Calculated properties

WC-type ZrSe, (11-20) surface plane, 10.6 Å film by MS-PBEl → electron work function 3.22 eV
triclinic CuNb2O6 in P-1, Fe(Cu), 1 in 4 by HSE06 (remark: not the ground state) → calculated E_LUMO − E_HOMO 0.240 eV, total spin moment per cell 7 Bohr magnetons, largest atomic spin magnetic moment 4.207 Bohr magnetons
SnSiO3 in R-3, neutral O vacancy, 30-atom cell, from the pure elements by HSE06 (remark: doubtful: it includes the strain energy of another functional's geometry) → energy of formation 5.65 eV
orthorhombic ZnTiO3 in Cmc21 by HISS → calculated smallest valence-to-conduction band gap at the same k-point 4.910 eV; vs measured: ZnTiO3 (R-3): band gap 3.06 eV